Simulation summary

1. Pb2CdSSe2 [Imm2, No. 44]: PET-OMat-S (machine-learned potential) formation enthalpy -0.52 eV per atom
2. ordered NaLuSe1.25S0.75 [Cm, No. 8]: DFT (r2SCAN) formation enthalpy -2.00 eV per atom